Calculations on Rb2CN2 [C2/m] with r2SCAN, fully quasi-harmonic yield a mean linear thermal expansion at 300 K in the full quasi-harmonic approximation by r2SCAN of 32.5 10⁻⁶/K.
Calculations on α-MgH2 [P42/mnm] with r2SCAN, fully quasi-harmonic yield a mean linear thermal expansion at 300 K in the full quasi-harmonic approximation by r2SCAN of 8.2 10⁻⁶/K.